{"formula": "SnTa2Se4", "sg": "Imm2", "case": "(1 0 0) surface plane, 6.8 Å thick layer", "xc": "r2SCAN", "surface energy γ [J m⁻²]": 0.87}
{"formula": "ordered Hg0.5Zn0.5O", "sg": "I-42d", "case": "(1 1 0) surface plane, 3.5 Å thick layer", "xc": "vdW-DF3-opt1", "valence band maximum below the vacuum level [eV]": 6.42}